Simulation summary

compound	space group	theory	mean Ti Bader volume [Å^3]	mean V Bader volume [Å^3]	mean In Bader volume [Å^3]	mean C Bader volume [Å^3]
monoclinic titanium vanadium indium carbide Ti2V4In3C3	C2/c, no. 15	r²SCAN	9.8	10.3	23.2	12.0